DFT results

* orthorhombic TaBF8 in P2_12_12_1, No. 19: r²SCAN+rVV10 magnetic moment per atom 0.00 Bohr magnetons per atom
* (0001) hexagonal HfNbMn3Ga surface in P6_3mc, No. 186: r²SCAN surface energy 2.02 J/m^2
* monoclinic RhHfO2(BO3) in Pc, No. 7: r²SCAN magnetic moment per atom 0.00 Bohr magnetons per atom
* monoclinic InGa3Se6 in P2_1, No. 4: r²SCAN+rVV10 volumetric mass density 5.15 g/cm3, decomposition energy ΔEd (compound minus competing phases) 12 meV/atom, crystal binding energy relative to isolated atoms 3.48 eV/atom
* cubic VMo in Pm-3m, No. 221: r²SCAN volumetric mass density 8.54 g/cm3, decomposition energy ΔEd (compound minus competing phases) -1 meV/atom, crystal binding energy relative to isolated atoms 5.28 eV/atom, total density of states (TDOS) at EF 0.61 per eV per atom
* orthoferrite YbFeO3 in Pnma: r²SCAN formation energy from the elements -2.58 eV/atom
* triclinic CuZn9O10 in P1, No. 1: r²SCAN+U+rVV10 decomposition energy ΔEd (compound minus competing phases) 36 meV/atom
* cubic FeAl2 in Fd-3m, No. 227: r²SCAN magnetic moment per atom 0.00 Bohr magnetons per atom
* RuTaO5 in P2/m: r²SCAN+rVV10 volumetric mass density 6.53 g/cm3, decomposition energy ΔEd (compound minus competing phases) 117 meV/atom, crystal binding energy relative to isolated atoms 6.17 eV/atom
* monoclinic BeMnAlBO6 in P2_1/c, No. 14: HSE06 calculated smallest direct gap 3.18 eV, volumetric mass density 4.19 g/cm3, decomposition energy ΔEd (compound minus competing phases) 72 meV/atom
* rhombohedral Ba3LaTiV3O12 in R-3m, No. 166, double counting: following, bands: r2scan, kelvin: 600: r²SCAN+DMFT at 600 K percentage of magnetic-ion-derived states at the poorer edge of the DMFT gap Eg, reported as 0 if Eg is zero or set by a wide band 0.00 %
* (001) orthorhombic Zr4O surface in Cmce, No. 64: r²SCAN surface energy 1.83 J/m^2
* tetragonal HfTi2Mn2H2 in I4/mmm, No. 139: r²SCAN calculated E_gap 0.00 eV
* hexagonal Co2GaGe in P-6m2, No. 187: r²SCAN volumetric mass density 8.62 g/cm3, decomposition energy ΔEd (compound minus competing phases) 156 meV/atom, crystal binding energy relative to isolated atoms 4.03 eV/atom, total density of states (TDOS) at EF 0.38 per eV per atom
* triclinic Cu2RhTiO6 in P-1, No. 2: r²SCAN V/N 10.4 Å3/atom
* monoclinic La3AuO6 in P2_1/c, No. 14: r²SCAN magnetic moment per atom 0.00 Bohr magnetons per atom
* orthorhombic Fe3B in Pnma: r²SCAN formation energy from the elements -0.16 eV/atom
* cubic NbFeSn in F-43m, No. 216: r²SCAN magnetic moment per atom 0.33 Bohr magnetons per atom
* LuGa3O6 in C2/c: r²SCAN V/N 11.2 Å3/atom
* ReMn in Pmc21: r²SCAN largest site-resolved magnetic moment 3.44 Bohr magnetons, Js 0.00 T, abs(P(EF)) 0.00 %, energy gain of the FM state over the most stable alternative spin configuration -136 meV per magnetic atom
* tetragonal PBrO4 in I-4, No. 82: r²SCAN magnetic moment per atom 0.00 Bohr magnetons per atom
* (011) orthorhombic BaZnSb2Te5 surface in Cmcm, No. 63: r²SCAN surface energy 0.15 J/m^2
* Co2Pd4P in P4/mmm, (113) surface: r²SCAN surface energy 1.53 J/m^2
* tetragonal BiCoO3: r²SCAN largest site-resolved magnetic moment 2.62 Bohr magnetons, Js 0.00 T, energy gain of the FM state over the most stable alternative spin configuration -188 meV per magnetic atom; vs experiment: ordered moment 3.24 μB (tetragonal, for Co)